Computed values

Within optB88-vdW, PuRhAl (P-62m) (remark: not the ground state; doubtful: it includes the strain energy of another functional's geometry) is found to have a ΔH_f of -0.78 eV/atom.
Within DFT (r2SCAN), Cd3Be2SSe4 (I-4m2) (biaxial ε_∥ = -1.5%, (001) plane) is found to have a m_e* of 0.16 m0.
NaHTe (P21/m) was studied in AFQMC, where its cohesive energy E_c equals 2.442 eV/atom.
CaPbCu4O6 (Pmm2) was studied in PBEsol+DMFT, where its largest paramagnetic-state d-shell local moment at long times equals 0.816 μ_B and its largest instantaneous d-shell magnetic moment equals 0.934 μ_B.
C4N5S3 (P-1) (pressure: 1.5 GPa) was studied in r2SCAN+D3(BJ), where its density of states N(E) averaged over approximately E_F ± 0.4 eV equals 0.166 states/eV per atom.
Sn4GaCa (Immm) was studied in DFT (r2SCAN), where its density of states N(E) averaged over approximately E_F ± 0.2 eV equals 0.429 states/eV per atom.
Within DFT-PBEsol, SnPtHf6 (P3) is found to have a density of states N(E) averaged over approximately E_F ± 0.4 eV of 0.825 states/eV per atom and an E − E(P-3 ordering) of -0.259 meV/atom.
RuCu2Al3 (P-3m1) was studied in DFT-PBEsol, where its mean atomic volume equals 13.0 Å^3/atom.